Calculations on an F atom (in CF2; bonded to C; one of 2 alike) of reacted CF4 (split into CF2 (on N) and 2 × F (on Si)) on bare β-Si3N4 (0001) surface (at a coverage of 0.67/nm²) with PBEsol ΔSCF on r2SCAN+rVV10 geometries (remark: not checked against measurements; the surface is metastable, as it has a lower form; other products may be lower) yield a core-level F 1s binding-energy shift (relative to F bonded to C in gaseous CF4) of -1.76 eV.
With HSE06 at r2SCAN's lattice, we obtain for a nitrogen dopant on an oxygen site paired with a sodium dopant on a zinc site in zincite (ZnO) (charge +2, C1 symmetry, local vibrational mode: the highest of 2, mainly a stretch of O-N) (remark: its lab check passed, but had no case like this) a harmonic wavenumber of 1564 cm-1.
With HSE06, we obtain for a silicon-site vacancy in ZrSiO4 (space group No. 141) (M_tot = 1 μ_B at q = -3, M_tot = 0 μ_B at q = -4) (remark: one charge is never the lowest (negative U)) a mass-weighted displacement ΔQ between the charge states (-3/-4) of 3.27 amu^½ Å and a largest displacement of an atom between the charge states (-3/-4) of 0.23 Å.
With HSE06, we obtain for a lanthanum-site vacancy in rhombohedral LaAlO3 (space group No. 167) (M_tot = 5 μ_B at q = +2, M_tot = 4 μ_B at q = +1) (remark: a real capture probably passes through an excited state; from an extrapolated curve; such barriers missed their lab check, and real ones can be far lower) a classical capture barrier from the configuration-coordinate curves (hole capture at charge +1) of 0.16 eV and a Marcus capture barrier (hole capture at charge +1) of 0.15 eV.
With HSE06 on r2SCAN+rVV10 geometries, we obtain for wurtzite GaN with Mg on 16.7% of the cation sites and Hf on 16.7% of the cation sites ((0001) film at 0% biaxial strain, one quasi-random Ga32Mg8Hf8N48 cell, uniform polarization reversal through the layered hexagonal structure) a computed band gap (at the transition state) of 2.7 eV.
With RPBE, we obtain for GaSb (space group No. 216) (under [210] uniaxial tensile stress) a true tensile stress (at 30% tensile strain) of 7.39 GPa.
With ωB97X-D3(BJ), we obtain for the bimolecular gas-phase exchange IrCl(CO)3 + SiH2Cl2 → IrH(CO)3 + SiHCl3 a Ir-H distance (new bond in the first product) of 1.65 Å, a Ir-H Mayer bond order (new bond in the first product) of 0.78, a Hirshfeld charge on the Ir in the first product of -0.10 e, a Si-Cl distance (new bond in the second product) of 2.03 Å, a Si-Cl Mayer bond order (new bond in the second product) of 1.22 and a Hirshfeld charge on the Si in the second product of 0.35 e.
Calculations on In on W's site in amorphous W64B20N16 (mean over sites) with PBEsol on r2SCAN geometries (remark: not checked against measurements; a learned potential made the glass) yield a substitution energy (against bulk In and bulk W) of 2.37 eV.
With HSE06, we obtain for a magnesium dopant on a silicon site paired with a magnesium dopant on a silicon site in 4H-SiC (space group No. 186) (4H polytype, charge +1, spin 5/2, on the hexagonal site of Si and the quasi-cubic site of Si, about Cs symmetry, nucleus: C with 4 Si at 1.88 to 1.89 Å, 5.58 Å from the atom with the most spin, mean of 2 alike) a principal ¹³C hyperfine value (smallest in size) of 0.76 MHz, a principal ¹³C hyperfine value (middle in size) of 1.50 MHz, a principal ¹³C hyperfine value (largest in size) of 7.32 MHz and a core-polarization part of the isotropic ¹³C hyperfine coupling of -2.70 MHz.
Calculations on a palladium dopant on a tin site in rutile SnO2 (space group No. 136) (charge -1, spin 1/2, about C2h symmetry, nucleus: Sn with 6 O at 2.00 to 2.08 Å, 3.19 Å from the atom with the most spin, mean of 2 alike) with DD-PBE0 on HSE06 geometries yield a net spin on the atom (in its Voronoi cell) of 0.002 electrons.
With r2SCAN ΔSCF on r2SCAN+rVV10 geometries, we obtain for a Ti atom (in Cl3Ti; bonded to 3 Cl, and to 3 O of the surface) of the adsorbed product of the step O-H* + TiCl4 → O-TiCl3* + HCl on β-phase Ga2O3 (010) facet with a hydroxyl layer of 5.8 terminally bound and 5.8 bridge-bonded OH per nm² (at a coverage of 0.73/nm²) (remark: not checked against measurements; the product may have lower forms; less sure, as electrons probably drifted into a level that the hole pulls down; less sure for a transition metal in a compound) a core-level Ti 2p3/2 binding-energy shift (relative to Ti bonded to 4 Cl in gaseous TiCl4) of -1.54 eV and a final-state (screening) part of the Ti 2p3/2 shift (relative to Ti bonded to 4 Cl in gaseous TiCl4) of -1.46 eV.
Calculations on an In atom (bonded to 5 O; 3.90 Å from the defect) at an O vacancy (charge 0; the missing O was bonded to 2 In and 1 Ga; nearest metals In at 1.7 Å, Ga at 1.9 Å, In at 2.4 Å, In at 3.4 Å and In at 3.4 Å) in a-In-Ga-O (cation ratio In:Ga = 2:1) with r2SCAN (remark: such values missed their lab check, which had only other elements; a learned potential made the glass; it may ionize in a larger cell) yield a quadrupole coupling C_Q of ¹¹⁵In of 361 MHz and a field-gradient asymmetry η of 0.58.
With r2SCAN ΔSCF on r2SCAN+rVV10 geometries, we obtain for a surface In atom (bonded to 3 P, and to N of the adsorbate; 0.4 Å below the adsorbate-free surface's top heavy atom; one of 2 alike) beside intact adsorbed Hf(NMe2)4 on clean InP(110) slab (at a coverage of 0.68/nm²) (remark: its lab check passed, but had no case like this; its calibration, in a metal, may not carry over) a core-level In 3d5/2 binding energy (from the vacuum level of the adsorbate-free surface, calibrated to one measured line) of 449.15 eV.
With r2SCAN+rVV10//rev-vdW-DF2, we obtain for SiH2CH3* dissociation into CH3* and SiH2* on the Si/Ti-terminated Ti5Si3(0001) surface (remark: not checked against measurements; run without spin, with rev-vdW-DF2's change with spin added; the program warned about an electronic state) a reaction energy (each species adsorbed separately) of -0.15 eV.
With PBEsol on HSE06 geometries, we obtain for In on Ge's site next to a vacancy of Ge in diamond-cubic Ge (space group Fd-3m) (at the measured lattice, charge 0, spin 1/2, about C2h symmetry, nucleus: Ge with 3 Ge at 2.46 to 2.50 Å and 1 In at 2.87 Å, with the most spin, mean of 2 alike) (remark: probably depends on the cell's size; sensitive to the k-mesh) a net spin on the atom (in its Voronoi cell) of 0.064 electrons.
With r2SCAN on r2SCAN+rVV10 geometries, we obtain for a Co atom (in CoHO2; bonded to O, and to 2 O of the surface) of the adsorbed product of the step O-Co(C5H5)* + H2O2 → O-Co(OOH)* + CpH (earlier: CoCp2 binds at O-H and loses Cp as CpH) on α-cristobalite SiO2(101) with 4.9 single silanols per nm² (coverage 0.61 per nm²) (remark: the product may have lower forms; less sure, as electrons probably drifted into a level that the hole pulls down) a Bader charge of Co (with the core hole, counting its charge) of 1.17 e, a local spin moment of Co (with the core hole) of 1.54 μB and an adsorbate's gain of Bader electrons with the core hole (which overstates the charge transfer) of 0.59.
Calculations on a Ga atom (bonded to 4 O; to 5 O without the defect; 3.11 Å from the defect) at interstitial H (charge -1; as a hydroxyl; nearest metals Ga at 2.4 Å, Ga at 2.5 Å, Ga at 2.6 Å, Ga at 3.1 Å and Ga at 3.2 Å) in a-Ga-Zn-O (cation ratio Ga:Zn = 5:1) with r2SCAN (remark: such values missed their lab check; a learned potential made the glass; metals trap two of the electrons; includes a lasting rearrangement of the glass; the sign means little, as η is near 1) yield a quadrupole coupling C_Q of ⁷¹Ga of 22.9 MHz and a field-gradient asymmetry η of 0.96.
With r2SCAN with half a core hole, we obtain for an O atom (neighbours Zn at 1.97 Å (which has 4 O), In at 2.09 Å (4 O), In at 2.16 Å (6 O), Zn at 2.23 Å (4 O); 2.84 Å from the defect) at an O vacancy (charge 0; the missing O was bonded to 3 In; nearest metals In at 2.0 Å, In at 2.3 Å, In at 2.6 Å, Zn at 3.2 Å and Zn at 3.3 Å) in a-In-Zn-O (cation ratio In:Zn = 1:1) (spectral broadening 1 eV, measured ZnO peak used as the energy calibration standard) (remark: not checked against measurements; a learned potential made the glass; it may ionize in a larger cell) a peak cross-section of the O K-edge absorption (1st of 3 peaks) of 1.24 Mb, a peak cross-section of the O K-edge absorption (2nd of 3 peaks) of 0.71 Mb and a peak cross-section of the O K-edge absorption (3rd of 3 peaks) of 0.56 Mb.
With LAK with a full core hole on r2SCAN geometries, we obtain for an O atom (of a hydroxyl; neighbours Zn at 2.02 Å (which has 5 O), In at 2.17 Å (6 O), Zn at 2.18 Å (5 O); H at 0.981 Å; 0.98 Å from the defect) at interstitial H (charge +1; as a hydroxyl; nearest metals Zn at 2.4 Å, Ga at 2.4 Å, In at 2.4 Å, Zn at 2.6 Å and In at 2.7 Å) in amorphous oxide with a metal composition of In:Ga:Zn = 2:1:3 (spectral broadening 1 eV, measured ZnO peak used as the energy calibration standard) (remark: not checked against measurements; a learned potential made the glass; includes a lasting rearrangement of the glass) a peak cross-section of the O K-edge absorption (the only peak) of 1.43 Mb.
With r2SCAN on HSE06 geometries, we obtain for a beryllium-vacancy complex in diamond (C) (charge -1, spin 1/2, about Cs symmetry, nucleus: Be with 3 C at 1.74 to 1.81 Å, part of the defect, 2.31 Å from the atom with the most spin) an isotropic ⁹Be hyperfine coupling a of 9.07 MHz, an axial ⁹Be hyperfine coupling b (A∥ = a + 2b) of -0.82 MHz, a quadrupole coupling eQVzz/h of ⁹Be of -0.60 MHz and a net spin on the atom (in its Voronoi cell) of -0.021 electrons.
Calculations on the H3PO4-assisted Si-N hydrolysis step in aqueous etching of SiCN (modeled by the Si(NH2)3-NHSi(CH3)3 cluster) (with 3 extra explicit water molecules and 1 M etchant, via an associative route) with LC-ωPBE-D3(BJ)/SMD//B3LYP-D4 (remark: this method missed its lab check; no saddle was found, so a constrained structure stands in for it) yield a Gibbs energy of the third transition state relative to the separated reactants (Si-N breaks, 25 °C) of -30.9 kJ/mol.
With r2SCAN, we obtain for GaAlAs2 (P-4m2) with Mg on 12.5% of the Ga sites (1.4×10²¹ cm⁻³) (ordered alloy, periodic array of neutral dopants, at the undoped r2SCAN lattice, no spin-orbit coupling) (remark: not checked against measurements) an energy of the conduction valley at Γ relative to the band edge (undoped host) of 0.074 eV, a change on doping in the energy of the conduction valley at Γ relative to the band edge of 0.026 eV, an energy of the conduction valley at 0.94 of the way from Γ to M relative to the band edge (undoped host) of 0.303 eV and a change on doping in the energy of the conduction valley at 0.94 of the way from Γ to M relative to the band edge of -0.096 eV.
With r2SCAN with HSE06 band edges, we obtain for a sodium dopant on a gallium site in Ga3AlP4 (space group No. 215) (alloy with ordered site occupancies) a lowest stable charge of -2 e.
With PBE0-D3(BJ)/SMD//B3LYP-D4 with no outer waters, we obtain for [Ce(H2O)8]³⁺(aq) + C6H8N3O2⁻(aq) ⇌ [Ce(C6H8N3O2)(H2O)7]²⁺(aq) + H2O (ligand, in any protonation state: L-histidinate) (remark: the same calculation in ωB97M-V/SMD missed its lab check; the method's mean absolute error on like measurements is 10.0 log units) a log10 of the binding constant at 25 °C of 10.5.